When the Zn_Si–F_i complex in diamond cubic silicon (Fd-3m, No. 227) (charge +1, spin 1, about Cs symmetry, nucleus: Si with 3 Si at 2.32 to 2.34 Å and 1 Zn at 2.42 Å, 4.2 Å from the atom with the most spin, mean of 2 alike) is calculated with HSE06 hybrid DFT (remark: the ground state is unsure; not fully relaxed; sensitive to the k-mesh), the spin-up minus spin-down electron count in the atom's Voronoi cell is 0.242 electrons, the PAW-sphere s spin population of the atom is 0.007 electrons, the site-projected net spin of p character (PAW sphere) is 0.102 electrons and the d-projected spin magnetization within the atom's PAW sphere is 0.003 electrons.
We ran r²SCAN on HSE06 geometries on Si_i in 4H-silicon carbide (P63mc, No. 186) (4H polytype, charge -1, spin 1/2, about C1 symmetry, nucleus: Si with 4 C at 1.82 to 1.91 Å and 1 Si at 2.48 Å, 2.48 Å from the atom with the most spin) (remark: this charge is never the stable one) and found that its spin-up minus spin-down electron count in the atom's Voronoi cell is 0.035 electrons.